Q: What does r2SCAN+rVV10 and PBEsol+U give for AgMnInTe3 (space group Cm)?
A: The elastic modulus c46 is -3.9 GPa.

Task: estimate the HSE06 + SOC result for n-type carriers in ZrAs2O7 (space group C2/c).
Answer: thermoelectric power (TEP) at 300 K with doping of 1e+18 per cubic centimetre -554 uV/K, thermoelectric power (TEP) at 300 K with doping of 1e+19 per cubic centimetre -359 uV/K, thermoelectric power (TEP) at 300 K with doping of 1e+20 per cubic centimetre -186 uV/K and thermoelectric power (TEP) at 300 K with doping of 1e+21 per cubic centimetre -59 uV/K

Q: What does r2SCAN meta-GGA give for InGaS3 (space group P61) (remark: without LO-TO splitting)?
A: The ω_max(Γ) is 377 cm^-1.

Task: estimate the r2SCAN meta-GGA result for chalcopyrite CuAlS2 (space group I-42d).
Answer: specific heat (300 K) 0.564 J/(g K)

Task: estimate the HSE06 + SOC result for holes in Bi2Se3 (space group C2/m).
Answer: (S²σ/τ)_max at T = 300 K 9.1 ×10¹⁰ W/(m K² s), (S²σ/τ)_max at T = 600 K 25 ×10¹⁰ W/(m K² s) and (S²σ/τ)_max at T = 900 K 39 ×10¹⁰ W/(m K² s)

Q: What does HSE06 + SOC give for hole carriers in Al2Si2O7 (space group C2/m)?
A: The thermoelectric power (TEP) at 900 K with doping of 1e+18 per cubic centimetre is 881 uV/K, the thermoelectric power (TEP) at 900 K with doping of 1e+19 per cubic centimetre is 682 uV/K, the thermoelectric power (TEP) at 900 K with doping of 1e+20 per cubic centimetre is 484 uV/K and the thermoelectric power (TEP) at 900 K with doping of 1e+21 per cubic centimetre is 286 uV/K.

Q: What does r2SCAN + SOC give for Pb6Se5 (space group C2/m) (remark: The undoped crystal's own electrons and holes change the coefficient by 10 μV/K or more up to 10²⁰ per cm³ at 300 K, up to 10²¹ at 600 K and up to 10²¹ at 900 K, and the second set's often at heavier doping and lower temperature too. Those values, of which some even have their sign reversed, hang on the overlap, and on giving electrons and holes the same relaxation time. r2SCAN can close a real gap. HSE06 gives these bands no gap)?
A: The thermoelectric power of the undoped crystal along its lowest-resistivity direction at 300 K is 40 uV/K, the thermoelectric power of the undoped crystal along its lowest-resistivity direction at 600 K is 68 uV/K, the thermoelectric power of the undoped crystal along its lowest-resistivity direction at 900 K is 76 uV/K, the thermopower S at 300 K (undoped, direction of second-highest electrical conductivity) is -42 uV/K, the thermopower S at 600 K (undoped, direction of second-highest electrical conductivity) is -59 uV/K and the thermopower S at 900 K (undoped, direction of second-highest electrical conductivity) is -61 uV/K.

Task: estimate the r2SCAN meta-GGA result for CaBiO3 (space group R3) (remark: signs depend on the cell's orientation).
Answer: r22^el -2.43 pm/V, r11^el -0.81 pm/V, r33^el 1.38 pm/V, r13^el -1.23 pm/V, r51^el -1.22 pm/V and r41^el 0.00 pm/V